Simulation summary

PBEsol on HSE06 geometries run on MgO (Fm-3m), Na on Mg's site next to interstitial H, charge -1, spin 1/2, about C3v symmetry, nucleus: H with 1 Na at 1.84 Å, 3 Mg at 1.86 Å and 4 O at 1.95 to 2.00 Å, part of the defect and with the most spin (remark: this charge is never the stable one) finished: ¹H isotropic hyperfine coupling constant = 1077 MHz, ¹H anisotropic hyperfine constant b (A∥ = a + 2b) = -0.40 MHz, Voronoi spin population of the atom = 0.479 electrons
harmonic transition-state theory on optB88-vdW//rev-vdW-DF2 run on reaction Ti(CH3CH(CH3)O)2* → TiO(CH3CH(CH3)O)* + CH3CHCH3* on N/Ti-terminated TiN(100) (remark: the same calculation in rev-vdW-DF2 missed its lab check on barriers; the barrier may be too low, as DFT didn't follow the whole path) finished: log10 k_fwd (s⁻¹) at 200 °C = 1.0, log10 k_fwd (s⁻¹) at 300 °C = 3.2, log10 k_fwd (s⁻¹) at 400 °C = 4.7, log10(k_rev/s⁻¹) at 300 °C, per site at unit coverages = -0.2
r2SCAN run on Ce_Mg-doped MgZnO2 (Pmc2_1, 3.12% of Mg sites, 6.6×10^20 cm^-3), chemically ordered alloy, periodic neutral impurities, r2SCAN lattice of the undoped host, spin-orbit coupling neglected (remark: not checked against measurements) finished: dopant-induced shift ΔE of the lowest-lying sublevel of the majority-spin valence-band edge = -0.041 eV, spectral weight (SW) of the lowest-energy majority-spin level arising from VBM splitting = 29 %, ΔE_VBM (doped − undoped, 2nd-lowest sublevel, maj. spin) = 0.005 eV, majority-spin spectral weight carried by the second-lowest level arising from the splitting of the valence band maximum (VBM) = 61 %
rev-vdW-DF2 run on Ir(acac)3 adsorbed on Ir(211) precovered with 5.5 CH3 per nm², 1.82 nm² cell, acac: acetylacetonate finished: shortest C–Ir bond length between adsorbate and surface = 2.14 angstrom, shortest O–Ir bond length between adsorbate and surface = 2.11 angstrom, longest C–C bond in the adsorbed species = 1.50 angstrom, maximum Ir-O bond length within the adsorbate = 2.04 angstrom, maximum C-O bond length within the adsorbate = 1.41 angstrom